Calculated properties

| compound | symmetry | method | mean atomic volume [Å³/atom] |
|---|---|---|---|
| Cd2SrP2 | P-3m1 | DFT (PBEsol) | 23.2 |